First-principles data

Calculations on MgAu2Al (space group Fm-3m, No. 225) with r2SCAN yield a small-sphere absorption in water over the 400–700 nm range of 7.9 μm²/μm³ and a small-sphere absorption in water over the 700–1350 nm range of 3.1 μm²/μm³.